First-principles data

1. Bi2Te3 [C2/m, monoclinic]: r²SCAN+rVV10 convex hull distance ΔE_hull 24 meV per atom, E_coh 2.76 eV/atom, mass density 7.51 g cm⁻³, ΔHf (incl. SOC) -0.168 eV/atom; vs measured: Bi2Te3 (R-3m): cohesive energy = 2.34 eV per atom (heats of formation), formation enthalpy = -17.9 kcal/mol (298 K, EMF); Bi2Te3 (tellurobismuthite, R-3m): density = 7.815 g/cm³